DFT results

reduced-density amorphous InGaZnO$_4$ (ρ = 5.24 g cm⁻³), O atom (bonded to 2 In and 1 Ga; 3.13 Å from the defect) at an O vacancy (charge 0; the missing O was bonded to 1 In, 1 Ga and 1 Zn; nearest metals Ga at 1.4 Å, Zn at 1.8 Å, In at 2.2 Å, Zn at 3.0 Å and In at 3.5 Å) | LAK on r2SCAN geometries (remark: such values missed their lab check; a learned potential made the glass) | ¹⁷O NMR quadrupolar coupling parameter C_Q: 5.33 MHz